formula  symmetry  functional  result
V₂Mo₆Al  C2/m, monoclinic  r2SCAN  R at λ = 450 nm 59 %; R at λ = 550 nm 61 %; R at λ = 633 nm 63 %; R at λ = 650 nm 63 %
BaFeIrO₆  P312, trigonal  HSE06  theoretical band gap 0.77 eV
ScNbAl₂  P4/mmm, tetragonal  r2SCAN  absorption cross section per particle volume (C_abs/V) for a small sphere immersed in water, 400 to 700 nm 16 μm²/μm³; absorption cross section per particle volume (C_abs/V) for a small sphere immersed in water, 700 to 1350 nm 6.7 μm²/μm³
Rb2YF5  Pnma  r2SCAN  energy above the convex hull 0.0 meV/atom; cohesion energy 5.00 eV/atom; mass density 4.15 g/cm^3
Y₅SnBi₄  I4/m, tetragonal  r²SCAN+rVV10  stiffness coefficient c16 21.3 GPa
Ba₂Cu₅Al₅  Amm2, orthorhombic  r2SCAN  ρλ along the worst axis 31.1 ×10⁻¹⁶ Ω m²
Sc₃Pd₂Zn  P4/mmm, tetragonal  r2SCAN  Zn quadrupolar coupling magnitude 4.66 MHz; highest pure quadrupole resonance frequency of zinc 1.40 MHz
BaY₄Ag₅  P4/mmm, tetragonal  r2SCAN  bare intraband plasma frequency ħω_p 4.05 eV; minimum unscreened plasma energy over polarizations 2.67 eV; energy of the lowest plasmon mode 10.94 eV; localized surface plasmon resonance quality factor −ε_1/ε_2 at 633 nm 0.27; α_s (opaque sample) 40 %; visible light transmittance of a 10 nm film 51 %
TeSe₂  P3̄m1, trigonal  r²SCAN+rVV10  n-type DOS effective mass 0.086 mₑ; effective density of states at the conduction band edge at room temperature 6.4e+17 cm⁻³; CB1–CB2 separation 0.77 eV; hole mass 0.34 mₑ; density of states effective mass of holes 1.3 mₑ; hole effective density of states (Nv) at room temperature 3.5e+19 cm⁻³
Ir2GeSi  Pmn21  r2SCAN  interband contribution to ε_2 at 3 eV 16; interband contribution to ε_2 at 5 eV 12
CaY₂Ag₂Al₇  R3̄m, rhombohedral  r2SCAN  average Bader volume per Ca atom 14.5 Å^3; average Bader volume per Y atom 17.0 Å^3; average Bader volume per Ag atom 25.6 Å^3; average Bader volume per Al atom 19.4 Å^3
Au₂SeBr₆  C2/c, monoclinic  r²SCAN+rVV10  average Bader volume per Au atom 27.5 Å^3; average Bader volume per Se atom 16.2 Å^3; average Bader volume per Br atom 32.8 Å^3